Within r²SCAN+D3(BJ), AuBiOSe [P4/nmm, tetragonal] is found to have a m_e* of 0.22 m_0.
RbInO2 [R3m, rhombohedral] was studied in PBEsol, where its m_e* equals 0.28 m_0.
Within PBEsol, ScNbO4 [C2/m, monoclinic] is found to have a m_e* of 0.99 m_0.
Cs2SnSb2 [Ibam, orthorhombic] was studied in r2SCAN, where its m_e* equals 1.02 m_0.
LaSeF [R-3m, rhombohedral] was studied in LAK, where its m_e* equals 0.83 m_0.
RbSnInBr6 [P312, trigonal] was studied in HISS, where its m_e* equals 0.82 m_0.
MgHgZn2Te2Se2 [C2, monoclinic] was studied in PBEsol, where its m_e* equals 0.08 m_0.
Within HISS, Na2Ga2OSe3 [C2, monoclinic] is found to have a m_e* of 0.25 m_0.
PbZn3S2Se2 [Cmm2, orthorhombic] was studied in PBEsol+D3, where its m_e* equals 0.28 m_0.
Within r²SCAN+rVV10, LiRbTe [F-43m, cubic] is found to have a m_e* of 0.29 m_0.
TiTeHBr [R3m, rhombohedral] was studied in HSE06+D3(BJ), where its m_e* equals 0.80 m_0.
Within PBEsol, MgCdZnSe3 [P1, triclinic] is found to have a m_e* of 0.12 m_0.
Ba3Ga2O6 [I4/mmm, tetragonal] was studied in rSCAN, where its m_e* equals 0.38 m_0.
Na2LiTaS4 [P-42m] was studied in rSCAN, where its m_e* equals 1.75 m_0.
Within SCAN+rVV10, YInSSe [R3m, rhombohedral] (remark: doubtful) is found to have a m_e* of 0.95 m_0.
Within PBEsol, CsRbMg2P2 [P4mm, tetragonal] is found to have a m_e* of 0.40 m_0.
Within r²SCAN+SOC, Be3PbS3Se [P3m1, trigonal] (remark: doubtful: the gap is so narrow that the bands may be inverted) is found to have a m_e* of 0.93 m_0.
TlSeO3F [P21/m] was studied in r²SCAN+D3(BJ)-ATM, where its m_e* equals 0.60 m_0.
Within LDA, BaSrAsI [R3m, rhombohedral] is found to have a m_e* of 0.39 m_0.
BiGa2Al3As6 [P3m1, trigonal] was studied in r2SCAN (remark: doubtful: the gap is so narrow that the bands may be inverted), where its m_e* equals 0.73 m_0.
Pb3Zn2Se5 [R3m, rhombohedral] was studied in MS-PBEl, where its m_e* equals 0.19 m_0.
Within LDA, Hf3PtS3Se5 [P3m1, trigonal] (remark: doubtful: the gap is so narrow that the bands may be inverted) is found to have a m_e* of 0.49 m_0.
Within HSE06, Pb2AlTaO6 [R-3, rhombohedral] is found to have a m_e* of 0.27 m_0.
Within r2SCAN, SnPbSi2O8 [Cmm2, orthorhombic] is found to have a m_e* of 0.26 m_0.